compound	symmetry	method	L* (CIELAB colour)	a*	b* (CIELAB color)	C*
ZrTi₂AgN	#123	r2SCAN	76	2	-3	4
SrNiPdZn	#160	r2SCAN	78	-1	1	2
Zr₂CrRh	#123	r2SCAN	79	4	6	8
Pd₈SiSb₂	#12	r2SCAN	78	2	5	5
Ca₅CuZn₄	#123	r2SCAN	75	1	-4	5
NbCoRhZn	#216	r2SCAN	79	-1	-3	3
Ag5ZnSb	P4/mmm	r2SCAN	89	2	7	7
MgPt7Si2	I4/mmm	r2SCAN	82	-3	3	4
ordered Ag₂Te₀.₅Se₀.₅	#38	r2SCAN	63	2	-2	3
MnIrZnGa	#216	r2SCAN	73	-2	7	7
La₂ScMg	#123	r2SCAN	82	5	2	5
BaSrNi₄Si₂	#187	r2SCAN	74	-1	-1	1
MoCuP₂	#194	r2SCAN	75	-3	1	3
Ca₂Mg₃Au₉	#21	r2SCAN	87	-4	5	7
Sr₃Au₄Sn₄	#71	r2SCAN	76	6	7	9
Zr5NiPb3	P63/mcm	r2SCAN	75	-3	1	3